DFT results

sapphire (Al2O3), magnesium dopant on an aluminum site adjacent to a zirconium dopant on an aluminum site (Mg_Al–Zr_Al), charge +1, spin 1/2, about C1 symmetry, nucleus: O with 4 Al at 1.89 to 2.07 Å, 2.37 Å from the atom with the most spin by PBEsol on HSE06 geometries -> isotropic ¹⁷O hyperfine coupling a -21.0 MHz, axial ¹⁷O hyperfine coupling b (A∥ = a + 2b) -42.8 MHz, quadrupole coupling eQVzz/h of ¹⁷O -2.68 MHz, net spin on the atom (in its Voronoi cell) 0.267 electrons